DFT results

Q: What does HISS give for Ta$_{5}$WMn$_{4}$ (P4/mmm, tetragonal) (at 3 GPa)?
A: The electronic density of states near the Fermi level (within about 0.2 eV) is 0.287 states/eV per atom.